First-principles data

1. elementary step CHCHCHCHCCHC* + O* → CCHCHCHCCHC* + OH* on Ni(111): rev-vdW-DF2 carbon-hydrogen distance in the activated complex (bond being broken) 1.41 Å, forming H-O bond distance at the TS 1.28 Å, imaginary frequency of the transition state (magnitude, rigid slab) 1610 cm-1, Bader charge on the adsorbate in the transition state (net) -1.78 e, ZPE correction to the forward barrier -0.13 eV
2. amorphous indium gallium zinc oxide with an atomic ratio of In:Ga:Zn = 3:1:2, O atom (bonded to 2 In and 2 Zn; 3.08 Å from the defect) at an O vacancy holding one H (charge +1; as H on metal; the missing O was bonded to 1 In, 1 Ga and 2 Zn; nearest metals Zn at 2.0 Å, Zn at 2.0 Å, In at 2.5 Å, Ga at 2.9 Å and Ga at 3.2 Å): LAK on r2SCAN geometries (remark: such values missed their lab check; a learned potential made the glass; the sign means little, as η is near 1) ¹⁷O QCC (C_Q) -1.34 MHz